First-principles data

## the reaction CHCCHCHCHCCH* + O* → CHCCHCHCHCC* + OH* on Rh(100)
optB88-vdW//rev-vdW-DF2 results
remark: the same calculation in rev-vdW-DF2 missed its lab check
activation barrier from reactants adsorbed at infinite separation: 1.37 eV

## a-SiO2 (4.1 OH/nm²), band of the twist of CH2 bonded to C and N (mixed with the wag of CH2 bonded to C and N; the higher in wavenumber of 2 such; one mode per cell) at the reacting site before the step O-H* + (O)2Hf(NEtMe)2* → (O)3Hf(NEtMe)* + HNEtMe (earlier: Hf(NEtMe)4 binds at O-H and loses NEtMe as HNEtMe, then the grafted group loses NEtMe as HNEtMe to another O-H), in-plane cell area of 1.5 nm²
PBEsol results
remark: not checked against measurements; one small patch, and a learned potential made the glass
infrared intensity I⊥ (per cell, field perpendicular to the surface plane): 0.3 km/mol

## Ru in P63/mmc, randomly placed F atoms on Ru sites, 3.1 per 100 lattice sites
LDA on PBEsol geometries results
remark: many defects may have changed form on relaxing
N(EF): 0.82 states/(eV atom)

## monoclinic hafnium oxide in P2_1/c, F-Lu pair (FO–LuHf), O site in a shell of 3 Hf, mean radius 2.08 Å, charge states 0 and -1 with net moments of 0 μB and 1 μB respectively
DD-r²SCAN results
remark: depends on the cell's size; such values missed their lab check
vertical electron photoionization energy of the defect in charge state -1: 1.54 eV

## 2H-aluminum nitride, O-Zr pair (ON–ZrAl), charge -1, spin 1/2, about Cs symmetry, nucleus: Al with 4 N at 1.88 to 1.90 Å, 5.32 Å from the atom with the most spin, mean of 2 alike
PBEsol on HSE06 geometries results
remark: the isotropic part lacks core polarization
isotropic hyperfine parameter a for ²⁷Al: 15.9 MHz
axial part b of the aluminum-27 hyperfine interaction (A∥ = A_iso + 2b): 0.88 MHz

## gas-phase dissociative electron attachment e⁻ + Fe(dmbd)(CO)3 → Fe(CO)3⁻ + dmbd, dmbd: 2,3-dimethylbutadiene
ωB97M-V//ωB97X-D3(BJ) results
remark: not checked against measurements; the double hybrid and the other functionals disagree; a ground state's spin is unsure
0 K thermochemical limit for the reaction: 1.08 eV

## tetragonal SrTiO3 in I4/mcm, Mg on Ti's site next to interstitial H, charge 0, spin 1/2, about C1 symmetry, nucleus: Sr with 12 O at 2.61 to 2.92 Å, 2.81 Å from the atom with the most spin
r²SCAN on HSE06 geometries results
remark: this charge is never the stable one; some of the distortion may be the host's own; the isotropic part lacks core polarization
isotropic HFC of ⁸⁷Sr: 3.99 MHz
axial hyperfine constant b(⁸⁷Sr) (with A∥ = a + 2b): -0.19 MHz

## H/Ge(111) at a coverage of one H on every top-layer Ge atom, etch step (*Ge)GeF3 + HF(g) → *GeH + GeF4(g) (HF breaking the last Ge-Ge back bond), simulation cell of 1.25 nm²
rev-vdW-DF2//r²SCAN+rVV10 results
remark: r2SCAN+rVV10 missed its lab check on barriers
ΔE‡ relative to the adsorbed reactants: 1.99 eV
transition-state energy minus the sum of the isolated reactant energies: 1.65 eV
E(TS) − E(adsorbed products): 1.16 eV